Simulation summary

compound, case, method, remark, result
Cu solute diffusion along the fcc-Rh Σ7 (321)/[1̄11] symmetric tilt GB, -, PBEsol, the same calculation in r2SCAN missed its lab check, "activation enthalpy of diffusion in the [1̄11] direction, including any defect formation enthalpy 2.05 eV; activation enthalpy of diffusion in the [14̄5] direction, including any defect formation enthalpy 2.05 eV"
Zr transport along the coincidence interface of Cu(111) with Ru(0001), "13:12 coincidence cell, rotation angle 16.1°, Ru strained by -2.7% and -2.7%", RPBE, the same calculation in r2SCAN missed its lab check; an idealized interface, "activation enthalpy of diffusion in the [1̄01] direction, including any defect formation enthalpy 1.37 eV; activation enthalpy of diffusion in the [12̄1] direction, including any defect formation enthalpy 1.37 eV; activation energy in the easiest direction minus the bulk value -0.01 eV; activation energy in the easiest direction minus the bulk value, plus the segregation energy -1.07 eV"
H diffusion along the Σ11 (113)[1-10] symmetric tilt grain boundary in fcc Cu, -, r²SCAN, this method missed its lab check, "activation enthalpy of diffusion in the [11̄0] direction, including any defect formation enthalpy 0.29 eV; activation enthalpy of diffusion in the [332̄] direction, including any defect formation enthalpy 0.34 eV; activation energy in the easiest direction minus the bulk value -0.07 eV; activation energy in the easiest direction minus the bulk value, plus the segregation energy -0.18 eV"
Co diffusion along the coincidence interface between Ru (0001) and the Ti-terminated (111) face of TiN, "surface cell ratio 16:13, misorientation 13.9°, ε1 = 0.3% and ε2 = 0.3% in TiN", RPBE, the same calculation in r2SCAN missed its lab check; an idealized interface, "activation enthalpy of diffusion in the [21̄1̄0] direction, including any defect formation enthalpy 3.89 eV; activation enthalpy of diffusion in the [011̄0] direction, including any defect formation enthalpy 3.89 eV; activation energy in the easiest direction minus the bulk value -0.69 eV; activation energy in the easiest direction minus the bulk value, plus the segregation energy -1.07 eV"
B diffusion along the coincidence interface of Rh(111) with two sheets of graphene, "13 surface cells on 16 of graphene, rotated 13.9°, with graphene strained by -1.6% and -1.6%", r2SCAN+rVV10, the same calculation in r2SCAN missed its lab check; an idealized interface, "activation enthalpy of diffusion in the [1̄01] direction, including any defect formation enthalpy 0.69 eV; activation enthalpy of diffusion in the [12̄1] direction, including any defect formation enthalpy 0.69 eV; activation energy in the easiest direction minus the bulk value -1.54 eV; activation energy in the easiest direction minus the bulk value, plus the segregation energy -2.03 eV"
grain boundary diffusion of Cu along the Σ5 (310)[001] symmetric tilt grain boundary in fcc Ir, -, r²SCAN, this method missed its lab check, "activation enthalpy of diffusion in the [001] direction, including any defect formation enthalpy 2.33 eV; activation enthalpy of diffusion in the [13̄0] direction, including any defect formation enthalpy 2.27 eV; activation energy in the easiest direction minus the bulk value -1.75 eV; activation energy in the easiest direction minus the bulk value, plus the segregation energy -2.00 eV"
H diffusion along the coincidence interface of Rh(111) with bcc Ta(110), "6:5 coincidence cell, rotation angle 19.5°, Ta strained by -0.4% and -2.4%", RPBE, "the same calculation in r2SCAN missed its lab check; an idealized interface; metastable, as the host can rebuild around the defect; the defect probably lies lower away from the interface", "activation enthalpy of diffusion in the [1̄01] direction, including any defect formation enthalpy 0.41 eV; activation enthalpy of diffusion in the [12̄1] direction, including any defect formation enthalpy 0.41 eV; activation energy in the easiest direction minus the bulk value 0.04 eV; activation energy in the easiest direction minus the bulk value, plus the segregation energy -0.07 eV"
Nb transport along the (112̄1)/[11̄00] symmetric tilt grain boundary in hexagonal close-packed Ru, -, r²SCAN, this method missed its lab check, "activation enthalpy of diffusion in the [11̄00] direction, including any defect formation enthalpy 3.22 eV; activation enthalpy of diffusion in the [112̄6̄] direction, including any defect formation enthalpy 3.22 eV; activation energy in the easiest direction minus the bulk value -1.84 eV; activation energy in the easiest direction minus the bulk value, plus the segregation energy -2.20 eV"
Si diffusion along the coincidence interface of Cu(111) with N-terminated WC-type TaN(0001), "matched at 4:3 surface cells, rotated by 30°, TaN strained by -0.6% and -0.6%", r²SCAN, this method missed its lab check; an idealized interface, "activation enthalpy of diffusion in the [1̄01] direction, including any defect formation enthalpy 1.23 eV; activation enthalpy of diffusion in the [12̄1] direction, including any defect formation enthalpy 1.23 eV; activation energy in the easiest direction minus the bulk value -0.58 eV; activation energy in the easiest direction minus the bulk value, plus the segregation energy -1.08 eV"
B diffusion along the coincidence interface of Cu(111) with β-Si₃N₄(0001), "surface cell ratio 9:1, misorientation 0°, ε1 = -0.3% and ε2 = -0.3% in Si₃N₄", RPBE, the same calculation in r2SCAN missed its lab check; an idealized interface; a path might leave an antisite behind, "activation enthalpy of diffusion in the [1̄01] direction, including any defect formation enthalpy 0.99 eV; activation enthalpy of diffusion in the [12̄1] direction, including any defect formation enthalpy 0.99 eV; activation energy in the easiest direction minus the bulk value 0.11 eV; activation energy in the easiest direction minus the bulk value, plus the segregation energy -0.78 eV"
Al diffusion along the coincidence interface of Rh(111) with Si-terminated 3C-SiC(111), "surface cell ratio 4:3, misorientation 30°, ε1 = 0.7% and ε2 = 0.7% in SiC", PBEsol, the same calculation in r2SCAN missed its lab check; an idealized interface, "activation enthalpy of diffusion in the [1̄01] direction, including any defect formation enthalpy 3.35 eV; activation enthalpy of diffusion in the [12̄1] direction, including any defect formation enthalpy 3.35 eV; activation energy in the easiest direction minus the bulk value -0.46 eV; activation energy in the easiest direction minus the bulk value, plus the segregation energy -0.54 eV"
Zn diffusion along the coincidence interface of Mo(110) with β-Si3N4(0001), "matched at 15:2 surface cells, rotated by 19.5°, Si3N4 strained by 3.6% and 1.5%", PBEsol, the same calculation in r2SCAN missed its lab check; an idealized interface, "activation enthalpy of diffusion in the [1̄11] direction, including any defect formation enthalpy 3.55 eV; activation enthalpy of diffusion in the [11̄2] direction, including any defect formation enthalpy 3.55 eV; activation energy in the easiest direction minus the bulk value -0.63 eV; activation energy in the easiest direction minus the bulk value, plus the segregation energy -1.33 eV"
grain boundary diffusion of Cl along the Σ5 (210)[001] symmetric tilt grain boundary in fcc Au, -, r²SCAN, this method missed its lab check, "activation enthalpy of diffusion in the [001] direction, including any defect formation enthalpy 0.66 eV"
"Sn diffusion along the symmetrical [11̄0] tilt boundary (Σ = 3, (111) boundary plane) in body-centred cubic Mo", -, r²SCAN, this method missed its lab check, "activation enthalpy of diffusion in the [11̄0] direction, including any defect formation enthalpy 2.08 eV; activation enthalpy of diffusion in the [112̄] direction, including any defect formation enthalpy 2.08 eV; activation energy in the easiest direction minus the bulk value -2.08 eV; activation energy in the easiest direction minus the bulk value, plus the segregation energy -3.19 eV"
O atom migration along the coincidence-matched Ir(111)/TiN(111) heterointerface with Ti-terminated TiN, "surface cell ratio 16:13, misorientation 13.9°, ε1 = 0.8% and ε2 = 0.8% in TiN", r²SCAN, "this method missed its lab check; an idealized interface; metastable, as the host can rebuild around the defect", "activation enthalpy of diffusion in the [1̄01] direction, including any defect formation enthalpy 1.67 eV; activation enthalpy of diffusion in the [12̄1] direction, including any defect formation enthalpy 1.67 eV; activation energy in the easiest direction minus the bulk value -1.20 eV; activation energy in the easiest direction minus the bulk value, plus the segregation energy -4.40 eV"
W self-diffusion along the coincidence interface of W(110) with Al-terminated α-Al2O3(0001), "surface cell ratio 11:4, misorientation 7.1°, ε1 = 3% and ε2 = -3.4% in Al₂O₃", r²SCAN, "this method missed its lab check; an idealized interface; metastable, as the host can rebuild around the defect; the cell's two interfaces act on each other across the thin layer", "activation enthalpy of diffusion in the [1̄11] direction, including any defect formation enthalpy 2.71 eV; activation enthalpy of diffusion in the [11̄2] direction, including any defect formation enthalpy 2.71 eV; activation energy in the easiest direction minus the bulk value -2.77 eV"